Simulation summary

Task: estimate the ωB97M-V//r2SCAN+rVV10 result for H2O2 adsorption complex on hydroxylated wz-ZnO(10-10) (3.0 terminal OH/nm², 3.0 bridging OH/nm², 3.0 H2O/nm²) (molecular adsorbate, areal density 0.75 nm⁻²) (remark: not checked against measurements).
Answer: electronic adsorption energy ΔE_ads, exothermic negative -0.76 eV